DFT results

Crystal	Space group	Theory	Result
LiFeF6	P42nm	r2SCAN+U	magnetization M 0.38 Bohr magnetons per atom
Co9NbSc2	R-3m	r²SCAN	formation energy from the elements -0.09 eV per atom
CrMgF4	C2/c	r2SCAN+U	C11 172 GPa; C12 33.7 GPa; C13 63.5 GPa; C22 58.4 GPa; C23 39.2 GPa; C33 150 GPa
BaTaTeO6	P-31c	r²SCAN	volume-specific absorption cross-section σ_abs/V of a small sphere in H₂O (400–700 nm) 6.9 μm²/μm³; volume-specific absorption cross-section σ_abs/V of a small sphere in H₂O (700–1350 nm) 0.88 μm²/μm³
VCeOTe2	C2/m	r²SCAN	bulk modulus B 64 GPa
Ru3NiP4	Pm	r²SCAN	orbital-resolved DOS at E_F for Ni 3d (eV⁻¹ per Ni atom) 0.29; orbital-resolved DOS at E_F for Ru 4d (eV⁻¹ per Ru atom) 0.38; orbital-resolved DOS at E_F for P 3p (eV⁻¹ per P atom) 0.14
ordered Mg0.5Zn0.5In7	P4/mmm	r²SCAN	L* value 96; CIE a* 0.00; CIELAB b* 0.00; C* (CIELAB color) 0.00
PtScF7	P21/c	r2SCAN shifted to the HSE06 gap	refractive index for 589 nm light polarised parallel to the b-axis 1.71; refractive index (589 nm, 10° from c) 1.72; refractive index at 589 nm nearly parallel to a* 1.73
NiAu6Zn	P4/mmm	r²SCAN	mean Bader effective charge Q_B of Ni 0.35 e; mean Bader effective charge Q_B of Au -0.18 e; mean Bader effective charge Q_B of Zn 0.72 e
Pd3NiZrHf2As4	Pm	r²SCAN	Pd 4d PDOS per atom integrated over occupied states 9.2; barycentre of the filled part of the Pd 4d band referenced to the Fermi energy -3.71 eV; As 4s PDOS per atom integrated over occupied states 1.5; barycentre of the filled part of the As 4s band referenced to the Fermi energy -12.12 eV; As 4p PDOS per atom integrated over occupied states 3.7; barycentre of the filled part of the As 4p band referenced to the Fermi energy -4.22 eV
MnTeSe4	P2/m	r2SCAN+rVV10	barycentre of the filled part of the Se 4p band referenced to the Fermi energy -3.02 eV
Rb2NiP2	Cmcm	HSE	computed direct gap E_g^dir 1.99 eV; computed band gap including spin-orbit coupling 1.86 eV
CoVY2Si2C	Cm	r²SCAN	real part ε_1 of the complex permittivity for 633 nm light 3.8; imaginary dielectric function ε_2(633 nm) 17
PdCuRb2F6	I4/mmm	r2SCAN shifted to the HSE06 gap	refractive index n (λ → ∞) 1.78; ε_∞ 3.16; refractive index at 589 nm 1.86; Δn(λ → ∞) 0.072; birefringence value (Δn) at λ = 589 nm 0.095; Abbe's number 11
AcLa2Cs3Se6	C2/m	r2SCAN+rVV10	formation energy from the elements -2.10 eV per atom
Mn4WNb	F-43m	r²SCAN	Nb 4d PDOS per atom integrated over occupied states 4.5; barycentre of the filled part of the Nb 4d band referenced to the Fermi energy -2.16 eV; W 5d PDOS per atom integrated over occupied states 5.1; barycentre of the filled part of the W 5d band referenced to the Fermi energy -2.05 eV; Mn 3d PDOS per atom integrated over occupied states 5.7; barycentre of the filled part of the Mn 3d band referenced to the Fermi energy -2.88 eV
RbGeVTe3	P21/m	r2SCAN+rVV10	nearest-neighbour Ge–Te distance 2.64 angstrom; nearest-neighbour V–Te distance 2.65 angstrom; nearest-neighbour Rb–Ge distance 3.52 angstrom
nickel(III) sulfide	R-3c	HSE	computed band gap E_g 0.00 eV
Ir2Ru	Immm	r²SCAN	mean atomic volume 14.0 A^3/atom
BiGaCoLa2	P4/mmm	r2SCAN+rVV10	DOS at E_F with SOC 0.44 per eV per atom
SnInSbSe	R3m	r2SCAN+rVV10	orbital-resolved DOS at E_F for Se 4p (eV⁻¹ per Se atom) 0.12
Sc6P3SeS2	C2/m	r²SCAN	mean atomic volume 18.8 A^3/atom
TaNbCrMn	F-43m	r²SCAN	plasma energy ħω_p 5.39 eV; Fermi velocity v_F (rms) 5.65 ×10⁵ m/s; resistivity–mean free path product (ρλ) 10.8 ×10⁻¹⁶ Ω m²; spin polarization of the current -53 %
ErAsSe	Pnma	r²SCAN	C44 90.9 GPa; C55 43.6 GPa; C66 43.7 GPa